First-principles data

formula, space group, method, result
CaHf2Pd9, P4/mmm, DFT-r2SCAN, density of states at the Fermi level with spin-orbit coupling 0.26 per eV per atom
Hf4ZrRh, P4/mmm, DFT-r2SCAN, density of states at the Fermi level with spin-orbit coupling 0.92 per eV per atom; spin-orbit-corrected cohesive energy E_coh 6.11 eV/atom